Computed values

Calculations on orthorhombic lutetium oxide (Lu2O3) (Cmcm, #63) (-3% biaxial strain parallel to (010)) with DFT-r2SCAN yield a longest distance from Lu to its first shell of neighbours of 2.608 Å and a strain normal to the (010) plane of 2.162 %.
Calculations on Lu2OS2 (P21/c) (at 5 GPa) with DFT-r2SCAN yield a longest distance from Lu to its first shell of neighbours of 2.218 Å and a change in volume of -4.422 %.
With DFT-r2SCAN, we obtain for orthorhombic Lu2SSe2 (Immm, #71) (uniaxial [001] strain of +1%) a longest distance from Lu to its first shell of neighbours of 2.794 Å and a mean transverse strain of -0.146 %.
With DFT-r2SCAN, we obtain for orthorhombic Ni2ZnLu2 (Immm, #71) a longest distance from Lu to its first shell of neighbours of 3.426 Å.
With DFT-r2SCAN, we obtain for monoclinic Cr2Lu2C3 (C2/m, #12) (-1.6% biaxial strain parallel to (100)) a longest distance from Lu to its first shell of neighbours of 2.510 Å and a strain normal to the (100) plane of 1.642 %.
With DFT-r2SCAN, we obtain for Lu2Mo2C3 (C2/m) (+1.5% biaxial strain in the (001) plane) a longest distance from Lu to its first shell of neighbours of 2.565 Å and a strain normal to the (001) plane of -0.980 %.
With DFT-r2SCAN, we obtain for monoclinic AlScLu2O6 (C2/m, #12) (uniaxial [010] strain of -3%) a longest distance from Lu to its first shell of neighbours of 2.265 Å and a mean transverse strain of 0.730 %.